r2SCAN+U gives Al2 Li3 Mn1 O6 [P-1, triclinic] a 3d-projected electron count per Mn site in the occupied bands of 4.9, a manganese 3d band centre (filled states only, valence band top at zero) of -3.11 eV, a 3p-projected electron count per Al site in the occupied bands of 0.7, an aluminum 3p band centre (filled states only, valence band top at zero) of -4.00 eV, a 2p-projected electron count per O site in the occupied bands of 5.2 and an oxygen 2p band centre (filled states only, valence band top at zero) of -2.83 eV.

DFT (r2SCAN) gives Eu3TaO6 [R-3] a 5d-projected electron count per Eu site in the occupied bands of 0.9, a band center ε_5d − EF of occupied Eu states of -5.11 eV, a 4f-projected electron count per Eu site in the occupied bands of 6.6, a band center ε_4f − EF of occupied Eu states of -0.49 eV, a 5d-projected electron count per Ta site in the occupied bands of 2.3 and a band center ε_5d − EF of occupied Ta states of -6.23 eV.